rhombohedral SrCO₃ (space group R3m) by DFT-PBEsol => E_form -2.3 eV atom⁻¹ [expt.: SrCO3 (strontianite, Pnma): formation enthalpy -1218.7 kJ/mol (298 K)]
Nb2Mo3Al (space group R-3m) by DFT-HSE06 => E_form -0.1 eV atom⁻¹
tetragonal ScTiCu₄SiAl (space group P4/mmm) by AM05 => E_form -0.3 eV atom⁻¹
orthorhombic V₃ZrB₄ (space group Pmm2) by DFT-PBEsol => E_form -0.8 eV atom⁻¹
orthorhombic MoNb₂TiN₄ (space group Pmm2) by r²SCAN+SOC => E_form -1.2 eV atom⁻¹
monoclinic Sn₄Sr₂SbAs₃ (space group Cm) by optB88-vdW => E_form -0.6 eV atom⁻¹
monoclinic ZrSrGe₂O₇ (space group C2) by DFT-PBEsol => E_form -2.5 eV atom⁻¹
orthorhombic PdTi₅ (space group Cmmm) by DFT-PBEsol => E_form -0.2 eV atom⁻¹
monoclinic AgMo (space group P2₁/m) by SCAN (remark: doubtful: it includes the strain energy of another functional's geometry) => E_form 0.4 eV atom⁻¹
tetragonal BiSr₄TeSBr (space group I-4m2) by r²SCAN+SOC => E_form -1.9 eV atom⁻¹
TaSiC2 (space group Pmn21) by DFT-HSE06 (remark: doubtful: it includes the strain energy of another functional's geometry) => E_form 0.0 eV atom⁻¹
tetragonal Pt₂YbSi₂ (space group I4/mmm) by r²SCAN+rVV10 (remark: doubtful: it includes the strain energy of another functional's geometry) => E_form -1.0 eV atom⁻¹
orthorhombic SnInAg (space group Pmc2₁) by DFT-HSE06 (remark: doubtful: it includes the strain energy of another functional's geometry) => E_form 0.0 eV atom⁻¹
trigonal Si₃C (space group P31m) by DFT (LDA) => E_form 0.1 eV atom⁻¹
orthorhombic CrHf₅ (space group Cmmm) by DFT-PBEsol => E_form 0.1 eV atom⁻¹
Ti3Si5C8 (space group P3m1) by DFT-PBEsol => E_form -0.1 eV atom⁻¹
Cr3Si-type PtTi₃ by DFT (LDA) => E_form -0.7 eV atom⁻¹
orthorhombic KNaRb₂H₄ (space group Cmmm) by r²SCAN+D3(BJ)-ATM+SOC => E_form -0.2 eV atom⁻¹
tetragonal CuBaGe₃ (space group I4mm) by LAK (remark: doubtful: it includes the strain energy of another functional's geometry) => E_form -0.2 eV atom⁻¹
Hf2TeSe (space group Imma) by HSE06+D3(BJ) (remark: doubtful: it relaxed to a cell whose proportions differ from the given one's by over 8%) => E_form -1.1 eV atom⁻¹
hexagonal AlCu (space group P6/mmm) by r²SCAN+D3(BJ)-ATM => E_form -0.1 eV atom⁻¹ [expt.: AlCu (C2/m): formation enthalpy -9.8 kcal/mol (298 K)]
monoclinic Bi₃Zn₃Ba₄ (space group Cm) by DFT-PBEsol => E_form -0.5 eV atom⁻¹
orthorhombic ZrSiC₂ (space group Pmn2₁) by PET-MAD-S 1.6 (machine-learned potential) => E_form -0.3 eV atom⁻¹
hexagonal SrHSBr (space group P6₃mc) by DFT-HSE06 => E_form -1.5 eV atom⁻¹
PbAl2O4 (space group P6322) by DFT-PBEsol => E_form -2.4 eV atom⁻¹
monoclinic Hf₃TeS₂H₃Br₃ (space group Cm) by MACE-MPA-0+D3(BJ) (machine-learned potential) => E_form -1.3 eV atom⁻¹
rhombohedral Al₃Lu₄N₇ (space group R3m) by DFT-PBEsol => E_form -1.5 eV atom⁻¹
Nb3TeSe8 (space group C2/m) by rVV10 => E_form -0.5 eV atom⁻¹
tetragonal AlNb₂Ti (space group P4₂/mmc) by MACE-MPA-0 (machine-learned potential) => E_form -0.2 eV atom⁻¹
tetragonal Ni₂TaMg (space group P4/mmm) by TPSS => E_form -0.2 eV atom⁻¹
MgPd2Zn3 (space group P6/mmm) by DFT-HSE06 => E_form -0.5 eV atom⁻¹
monoclinic In₃Al₃SbAs₅ (space group Cm) by BEEF-vdW => E_form -0.1 eV atom⁻¹